DFT results

Formula & Space group & Case & Method & Remark & Surface formation energy [J m-2] \\
\hline
La3Ni2Si3 & Cmcm & (110) surface, 7.6 Å film & r2SCAN+rVV10 & - & 1.48 \\
InIr2Mg(110) slab & Fm-3m & 8.9 Å film & r2SCAN & - & 1.82 \\
Ag4PdCa5(101) slab & P4/mmm & 3.5 Å film & HISS & doubtful: it includes the strain energy of another functional's geometry & 0.77 \\
B19 PtTi(110) slab & - & 5.9 Å film & PBEsol & - & 2.24 \\
Cd3SSe2(010) slab & Cc & 19.1 Å film & HISS & doubtful: it includes the strain energy of another functional's geometry & 0.41 \\
BiAgSr(001) slab & P4/nmm & 15.0 Å film & r2SCAN+D3(BJ) & doubtful: it includes the strain energy of another functional's geometry & 0.49 \\
MgPd3Cu2 & P-3m1 & (10-10) surface, 3.7 Å film & PBEsol & - & 1.90 \\
MgSc2MnO6 & R-3 & (11-20) surface, 7.9 Å film & HSE06 & - & 1.34 \\
Al2Ga2NP3(11-20) slab & R3m & 9.2 Å film & LDA & doubtful: it includes the strain energy of another functional's geometry & 0.64 \\
SnCuBa(100) slab & P4/nmm & 11.7 Å film & PET-OMAD-S (machine-learned potential) & - & 0.57 \\
L12 PdCu3 & Pm-3m & (311) surface, 5.5 Å film & r2SCAN+SOC & doubtful: it includes the strain energy of another functional's geometry & 1.84 \\
Al3RhS6(11-20) slab & R-3 & 12.0 Å film & rev-vdW-DF2 & doubtful: it includes the strain energy of another functional's geometry & 0.85 \\
Cu2SiTe3(010) slab & Cc & 18.7 Å film & MACE-MPA-0 (machine-learned potential) & - & 0.29 \\
GaAu2BaGe(100) slab & P4/nmm & 9.2 Å film & vdW-DF3-opt2 & doubtful: it includes the strain energy of another functional's geometry & 0.87 \\
ScSbTe(100) slab & I4/mmm & 4.1 Å film & PET-OMAD-S (machine-learned potential) & - & 0.41 \\
Pt6Y2Si(0001) slab & R-3m & 17.3 Å film & HSE06 & doubtful: it includes the strain energy of another functional's geometry & 0.93 \\
L12 AlPt3(311) slab & - & 4.7 Å film & r2SCAN+rVV10 & - & 2.30 \\
NiZrSi(11-20) slab & P63mc & 8.0 Å film & PBEsol & - & 2.50 \\
Li3BrI2(100) slab & Imm2 & 10.9 Å film & r2SCAN+rVV10 & - & 0.24 \\
YSc5P6 & C2/m & (010) surface, 16.9 Å film & HSE06 & doubtful: it includes the strain energy of another functional's geometry & 1.70 \\
RhNbAs2(100) slab & Pnma & 8.5 Å film & HSE06 & doubtful: it includes the strain energy of another functional's geometry & 1.78 \\
ordered Cd0.2Hg0.8S0.2Te0.8(100) slab & Imm2 & 6.8 Å film & GAM & doubtful: it includes the strain energy of another functional's geometry & 0.14 \\
HfS(110) slab & I41md & 13.1 Å film & PET-OMat-S (machine-learned potential) & - & 1.43 \\
Zn4Ag3Rh(110) slab & P4/mmm & 4.3 Å film & PBEsol & - & 1.24 \\
zircon-type CrYO4(110) slab & - & 5.0 Å film & PET-OMat-S (machine-learned potential) & - & 0.60 \\
CuHfSc(100) slab & P4/nmm & 7.8 Å film & PBEsol & - & 1.88 \\
ordered Ga0.5Al0.5P0.5As0.5(11-20) slab & P3m1 & 3.9 Å film & HSE06 & - & 0.62 \\
AuAgBa2As2(11-20) slab & P-6m2 & 9.1 Å film & PET-OMat-S (machine-learned potential) & - & 0.60 \\
HfScN2(110) slab & P4/mmm & 6.7 Å film & r2SCAN & - & 1.60 \\
Ag2GeSSe2(100) slab & Cmc21 & 12.1 Å film & PBEsol & - & 0.12 \\
CrKCs2Br6(110) slab & Fm-3m & 11.8 Å film & r2SCAN+rVV10 & doubtful: it includes the strain energy of another functional's geometry & 0.26 \\
Ga2IrLa5(010) slab & Pbam & 6.0 Å film & HSE12s & doubtful: it includes the strain energy of another functional's geometry & 0.81 \\